Q: What does r2SCAN+rVV10 give for the etch step (*Ge)SiH(OH)2 → *GeH + Si(OH)2(g) (Si(OH)2 leaving) on (111)-oriented germanium in which every top surface atom carries one H atom (1.25 nm² surface cell) (remark: this method missed its lab check on barriers; the group first parts from its back bond)?
A: The energy barrier is 2.27 eV and the reverse activation barrier measured from an intermediate state is 0.62 eV.

Q: What does rev-vdW-DF2//r2SCAN+rVV10 give for the reaction N-GaMe2* + NH3 + NH3 → N-GaMe(NH2)* + CH4 + NH3 (co-reactant's ligand exchange; following N-H* + GaMe3 → N-GaMe2* + CH4; the grafted Ga is bonded to one N and one NH2 of the surface) on NH$_{2}$/NH-terminated β-Si$_{3}$N$_{4}$(0001) (6.0 and 6.0 nm⁻², respectively) (1.50 nm² supercell) (remark: r2SCAN+rVV10 missed its lab check on barriers)?
A: The reaction barrier with respect to the adsorbed initial state is 1.55 eV, the ΔE$_{TS}$ (vs. separated reactants) is 0.75 eV and the reverse barrier height measured from the adsorbed product state is 1.73 eV.